YBiO3 in R3c, no. 161, H_i | HSE06 (remark: further charges may be stable) | (+/-) defect level above the top of the valence band 3.07 eV | (+/-) defect level below the bottom of the conduction band 1.23 eV
Ca4Ru2O9 in P21/c, (100) surface, ending in half a plane of Ca over O and CaO | r²SCAN | E_surf 1.29 J/m²
InAlSb2 in P-4m2, no. 115, Cr_In | r²SCAN+rVV10 with HSE06 band edges | (0/-) defect level above the top of the valence band 0.53 eV | (0/-) defect level below the bottom of the conduction band 0.73 eV | (-/2-) defect level above the top of the valence band 1.17 eV | (-/2-) defect level below the bottom of the conduction band 0.09 eV
BaGe2F6 in C2/c, (110) surface, ending in F over Ba | r²SCAN | outward shift δz of outer F atoms with respect to mid-slab 0.03 Å
Sr5Ga6O14 in P21/c, Li on Sr's site, site 4e at 0.16 0.09 0.47, in the growth that favours it most | r²SCAN with HSE06 band edges (remark: further charges may be stable) | defect formation energy ΔH_D,q (q = +1, E_F = E_V) 1.18 eV | defect formation energy ΔH_D,q (q = 0, E_F = E_V) 1.06 eV | defect formation energy ΔH_D,q (q = -1, E_F = E_V) 2.41 eV
Sb4Se3S3 in Pmc21, no. 26, v_Se, Wyckoff position 2a at (0, 0.05, 0.69), chemical potentials most favourable to the defect | r²SCAN+rVV10 with HSE06 band edges (remark: further charges may be stable) | defect formation energy ΔH_D,q (q = +2, E_F = E_V) -0.83 eV | defect formation energy ΔH_D,q (q = +1, E_F = E_V) 0.43 eV | defect formation energy ΔH_D,q (q = 0, E_F = E_V) 1.17 eV
ZrTi2Se6 in C2/m, no. 12 | r²SCAN+rVV10 | single-layer electron affinity 5.43 eV | layer height h from lowest to highest nucleus 3.14 Å | layer strain upon isolation from the bulk 0.0 % | interlayer d-spacing of the bulk 6.30 Å | minimum interatomic separation between neighbouring layers 3.71 Å
Li4SeO5 in C2/c, no. 15, Cl_O, Wyckoff position 8f (0.18, 0.33, 0.66) | HSE06 | (+/0) defect level above the top of the valence band 3.17 eV | (+/0) defect level below the bottom of the conduction band 1.64 eV | (0/-) defect level above the top of the valence band 3.61 eV | (0/-) defect level below the bottom of the conduction band 1.20 eV
cubic BAs in F-43m, no. 216, As_B–H_i pair | HSE06 | net magnetic moment of the defect with charge +1 0 μ_B | net magnetic moment of the defect with charge 0 1 μ_B | net magnetic moment of the defect with charge -1 0 μ_B
Hf2CuAu(101) slab in P4mm, no. 99, outermost layer Cu, subsurface Au | r²SCAN | work function Φ 4.26 eV
Ge2SeS in P21/m, F on S's site | r²SCAN+rVV10 with HSE06 band edges (remark: further charges may be stable) | FWHM at 300 K of the luminescence from hole capture by a centre of charge -1 0.29 eV
Rb2WO4(100) slab in C2/m, no. 12, outermost layer Rb, subsurface O | r²SCAN | outward shift δz of outer Rb atoms with respect to mid-slab -0.17 Å